Simulation summary

Pd5CoSi2 in P-4 by r2SCAN meta-GGA => crystallographic density D_x 9.59 g cm⁻³, decomposition energy ΔE_d (compound minus competing phases) 77 meV/atom, cohesive energy E_c 4.80 eV/atom, density of states at the Fermi level 0.37 per eV per atom
InY3BaSi2 in Pmc21 by r2SCAN meta-GGA => crystallographic density D_x 4.82 g cm⁻³, decomposition energy ΔE_d (compound minus competing phases) 33 meV/atom, cohesive energy E_c 4.44 eV/atom, density of states at the Fermi level 0.52 per eV per atom
Fe11O16 in R-3m by r2SCAN+U => crystallographic density D_x 4.91 g cm⁻³, decomposition energy ΔE_d (compound minus competing phases) 41 meV/atom, density of states at the Fermi level 0.30 per eV per atom
Be7Si2O11 in C222 by r2SCAN meta-GGA => crystallographic density D_x 3.08 g cm⁻³, decomposition energy ΔE_d (compound minus competing phases) 94 meV/atom, cohesive energy E_c 6.24 eV/atom
SnCuOF7 in P21/c by r2SCAN+rVV10 => crystallographic density D_x 4.33 g cm⁻³, decomposition energy ΔE_d (compound minus competing phases) 24 meV/atom, cohesive energy E_c 3.66 eV/atom, density of states at the Fermi level 0.34 per eV per atom
W2ZrO7 in P-1 by r2SCAN+rVV10 => crystallographic density D_x 8.01 g cm⁻³, decomposition energy ΔE_d (compound minus competing phases) 45 meV/atom, cohesive energy E_c 6.96 eV/atom, density of states at the Fermi level 0.05 per eV per atom
TiRhYO5 in Pbam by r2SCAN+rVV10 => crystallographic density D_x 5.76 g cm⁻³, decomposition energy ΔE_d (compound minus competing phases) 21 meV/atom, cohesive energy E_c 6.50 eV/atom
Au2SbSe3 in P-1 by r2SCAN+rVV10 => crystallographic density D_x 8.36 g cm⁻³, decomposition energy ΔE_d (compound minus competing phases) 66 meV/atom, cohesive energy E_c 3.19 eV/atom, density of states at the Fermi level 0.09 per eV per atom
HgKAs in P63/mmc by r2SCAN+rVV10 => crystallographic density D_x 6.01 g cm⁻³, decomposition energy ΔE_d (compound minus competing phases) -40 meV/atom, cohesive energy E_c 2.02 eV/atom, density of states at the Fermi level 0.03 per eV per atom
LaRe2As5 in P-1, no spin by r2SCAN+rVV10 => crystallographic density D_x 8.92 g cm⁻³, cohesive energy E_c 4.97 eV/atom, density of states at the Fermi level 0.126 per eV per atom
NbLi2O3 in Immm by r2SCAN meta-GGA => crystallographic density D_x 4.69 g cm⁻³, decomposition energy ΔE_d (compound minus competing phases) 82 meV/atom, cohesive energy E_c 5.56 eV/atom, density of states at the Fermi level 0.22 per eV per atom
Be3B2O6 in R-3c by r2SCAN meta-GGA => crystallographic density D_x 2.65 g cm⁻³, decomposition energy ΔE_d (compound minus competing phases) 324 meV/atom, cohesive energy E_c 6.19 eV/atom
TlRb3I4 in R-3m by r2SCAN+rVV10 => crystallographic density D_x 4.28 g cm⁻³, decomposition energy ΔE_d (compound minus competing phases) 9 meV/atom, cohesive energy E_c 2.79 eV/atom
Na4PbTi3C8N16 in R-3m by r2SCAN meta-GGA => crystallographic density D_x 3.25 g cm⁻³, decomposition energy ΔE_d (compound minus competing phases) 95 meV/atom, cohesive energy E_c 5.42 eV/atom, density of states at the Fermi level 0.17 per eV per atom
Bi2Cu4O in P21 by r2SCAN+rVV10 => crystallographic density D_x 9.06 g cm⁻³, decomposition energy ΔE_d (compound minus competing phases) 91 meV/atom, cohesive energy E_c 3.73 eV/atom, density of states at the Fermi level 0.24 per eV per atom
In2SbTe5 in P1 by r2SCAN+rVV10 => crystallographic density D_x 5.79 g cm⁻³, decomposition energy ΔE_d (compound minus competing phases) 34 meV/atom, cohesive energy E_c 2.85 eV/atom, density of states at the Fermi level 0.21 per eV per atom
RuNF2 in P21/c by r2SCAN+rVV10 => crystallographic density D_x 5.43 g cm⁻³, decomposition energy ΔE_d (compound minus competing phases) -59 meV/atom, cohesive energy E_c 4.63 eV/atom
V2C18SbTe3 in P-3m1 by r2SCAN meta-GGA => crystallographic density D_x 3.92 g cm⁻³, decomposition energy ΔE_d (compound minus competing phases) 67 meV/atom, cohesive energy E_c 6.55 eV/atom, density of states at the Fermi level 0.12 per eV per atom
Ti2ZrSe6 in P-31m by r2SCAN+rVV10 => crystallographic density D_x 5.23 g cm⁻³, cohesive energy E_c 4.94 eV/atom, density of states at the Fermi level 0.05 per eV per atom
MnReGe2 in P21 by r2SCAN meta-GGA => crystallographic density D_x 10.92 g cm⁻³, decomposition energy ΔE_d (compound minus competing phases) 59 meV/atom, cohesive energy E_c 4.65 eV/atom, density of states at the Fermi level 0.27 per eV per atom
NaLiC2O4·8H2O in P-1 by r2SCAN+rVV10 => crystallographic density D_x 1.77 g cm⁻³, decomposition energy ΔE_d (compound minus competing phases) 51 meV/atom, cohesive energy E_c 4.00 eV/atom
VRuIn2O8 in P2/c by r2SCAN meta-GGA => crystallographic density D_x 6.24 g cm⁻³, decomposition energy ΔE_d (compound minus competing phases) 36 meV/atom, cohesive energy E_c 5.00 eV/atom
RhSr2Se3F in P21/c by r2SCAN meta-GGA => crystallographic density D_x 5.22 g cm⁻³, decomposition energy ΔE_d (compound minus competing phases) 221 meV/atom, cohesive energy E_c 4.39 eV/atom
CrFeBeO4 in Pnma by r2SCAN+U => crystallographic density D_x 4.63 g cm⁻³
ZrWO5 in C2/m by r2SCAN+rVV10 => crystallographic density D_x 5.92 g cm⁻³, decomposition energy ΔE_d (compound minus competing phases) 83 meV/atom, cohesive energy E_c 6.97 eV/atom
Gd3Ga5O12 (gadolinium gallium garnet) in P-3m1 by r2SCAN meta-GGA => crystallographic density D_x 6.94 g cm⁻³, decomposition energy ΔE_d (compound minus competing phases) 174 meV/atom, cohesive energy E_c 5.61 eV/atom; vs measured: Gd3Ga5O12 (garnet, Ia-3d): density = 7.05 g/cm³ (from specific gravity)
SiSe3 in P21 by r2SCAN+rVV10 => crystallographic density D_x 3.71 g cm⁻³, decomposition energy ΔE_d (compound minus competing phases) 37 meV/atom, cohesive energy E_c 3.57 eV/atom
FeTaO4 in I41md by r2SCAN+U => crystallographic density D_x 7.47 g cm⁻³, decomposition energy ΔE_d (compound minus competing phases) 18 meV/atom
Ta3TiN6 in P63/mcm by r2SCAN meta-GGA => crystallographic density D_x 9.47 g cm⁻³, decomposition energy ΔE_d (compound minus competing phases) 434 meV/atom, cohesive energy E_c 6.70 eV/atom, density of states at the Fermi level 0.35 per eV per atom
SnSc2Ge in P21/m by r2SCAN meta-GGA => crystallographic density D_x 5.47 g cm⁻³, decomposition energy ΔE_d (compound minus competing phases) 34 meV/atom, cohesive energy E_c 4.56 eV/atom, density of states at the Fermi level 0.51 per eV per atom
Co4Ni4LaCa7N8 in Pmm2 by r2SCAN meta-GGA => crystallographic density D_x 4.60 g cm⁻³, decomposition energy ΔE_d (compound minus competing phases) 16 meV/atom, cohesive energy E_c 4.69 eV/atom, density of states at the Fermi level 0.15 per eV per atom
AlCuO3 in Fddd by r2SCAN+U => crystallographic density D_x 4.82 g cm⁻³, decomposition energy ΔE_d (compound minus competing phases) 171 meV/atom